Simulation summary

Calculations on Sr4Hf3O10 in I4/mmm with DFT-r2SCAN yield a lattice constant a of 4.099 Å, a cell length c of 29.10 Å, a density of 7.104 g/cm³, a mean nearest-neighbour (NN) spacing of 2.192 Å, a shortest bond length from Hf to its first coordination sphere of 2.050 Å and a largest Hf–ligand distance in the first coordination shell of 2.078 Å.
Calculations on tetragonal ordered K0.5Li0.5Sn2Br5 in I422 (on the lattice of KLiSn4I10) with HSE06@PBE yield a calculated minimum direct band gap of 3.384 eV.
Calculations on cubic Hf2Pt6B in Fm-3m with DFT-r2SCAN yield a density of states within about 0.2 eV of the Fermi energy of 0.912 states/eV per atom.
With PET-OMat-S (machine-learned potential), we obtain for monoclinic ZrNb4N5 in C2/m (remark: without LO-TO splitting) a maximum zone-center phonon frequency (no LO-TO splitting) of 588 1/cm.
Calculations on β1-Cu3Al in Fm-3m (+0.75% biaxial strain in the (110) plane) with DFT-PBEsol yield a density of states within about 0.2 eV of the Fermi energy of 0.267 states/eV per atom, an average v_F of 11.78 10⁵ m/s, a strain energy of 1.121 meV atom⁻¹ and a direction-averaged in-plane stress σ_ip (positive for tension) of 2.237 GPa.
Calculations on hcp Mg in P63/mmc with EAM (force field) yield a lowest zone-centre optic mode frequency (negative when imaginary) of 131.4 1/cm.
With DFT-r2SCAN, we obtain for tetragonal Li2BaSiO4 in I-42m a lattice constant a of 5.295 Å, a cell length c of 7.029 Å, a density of 4.099 g/cm³, a mean nearest-neighbour (NN) spacing of 1.881 Å, a shortest bond length from Li to its first coordination sphere of 2.100 Å and a largest Li–ligand distance in the first coordination shell of 2.100 Å.
Calculations on cubic ScMn2 in Fd-3m with DFT-PBEsol (remark: doubtful) yield a magnetic moment of 0.11 μB/atom.
With DFT-HSE06, we obtain for orthorhombic CdFe2O4 in Imma a bulk elastic modulus of 177 GPa.
With rSCAN, we obtain for tetragonal Cs2NbBr4I2 in I4/mmm a calculated bandgap of 0.00 eV.
Calculations on tetragonal YRh2AlGe in P4/nmm with M11-L yield a density of states within about 0.2 eV of the Fermi energy of 0.515 states/eV per atom.
Calculations on orthorhombic V4O9 in Pnma (+0.5% uniaxial strain along [010]) with DFT-r2SCAN yield a largest O–ligand distance in the first coordination shell of 2.012 Å and a mean transverse normal strain of -0.311 %.
Calculations on HfZrSe2Te2 in C2/m with r2SCAN+D3(BJ) yield a lowest zone-centre optic mode frequency (negative when imaginary) of 60.19 1/cm.
With DFT-HSE06, we obtain for D019 WCo3 in P63/mmc a density of states within about 0.2 eV of the Fermi energy of 0.236 states/eV per atom, a degree of spin polarisation around E_F of -15.56 % and a largest local spin magnetic moment μ_spin of 1.172 μB.
Calculations on tetragonal KScNb2O6 in I-42m with vdW-DF-C09 yield a formation energy per atom of -2.86 eV/atom.
Calculations on rhombohedral LiZnIn2 in R-3m with v2-sregTM (remark: doubtful) yield an average v_F of 8.703 10⁵ m/s.
Calculations on monoclinic InNbP2O8 in C2/m with DFT-HSE06 yield a calculated minimum direct band gap of 3.214 eV and a 50th-percentile optical transition energy of 8.307 eV.
With DFT-PBEsol, we obtain for rhombohedral TiCo2Al2 in R3m (-3% uniaxial strain along [0001]) a volume of 12.9 Å3/atom.
With DFT-PBEsol, we obtain for Sc2AlBN4 in Pm (on the lattice of Ga2AlBN4) a m_e* of 0.54 m₀.
Calculations on Li6UO6 in R-3m (+3% biaxial strain in the (0001) plane, other dimensions held) with r2SCAN+D4 yield a lowest zone-centre optic mode frequency (negative when imaginary) of 84.44 1/cm, a ⟨ε_∞⟩ of 3.014, a long-wavelength refractive index n_∞ averaged over polarisation directions of 1.736 and a linear birefringence (e-ray index minus o-ray index) of -0.076.
With OFR2, we obtain for cubic TiOsFeAl in F-43m (+3.6% biaxial strain in the (001) plane) a volume of 13.7 Å3/atom.
Calculations on monoclinic ordered Sr0.5Ca0.5N2 in C2 with PET-MAD-S 1.6 (machine-learned potential) yield a formation energy per atom of -0.66 eV/atom.
With HSE12, we obtain for orthorhombic UTcC2 in Pnma (+4.5% shear strain between [001] and [100]) a density of states within about 0.4 eV of the Fermi energy of 0.531 states/eV per atom.
With DFT-PBEsol, we obtain for Al5P2AsSb2 in Cm (remark: doubtful: it relaxed to a cell whose proportions differ from the given one's by over 8%) an orientationally averaged effective hole mass (harmonic average) of 0.295 m₀ and a ΔE vs. Imm2 order of -10.03 meV atom⁻¹.